Calculated properties

WMoRu (P4/nmm, #129) by HSE12s -> volume 15.1 A^3/atom
Ti4Ru3Cu (Pmmm, #47) by DFT-PBEsol -> volume 14.1 A^3/atom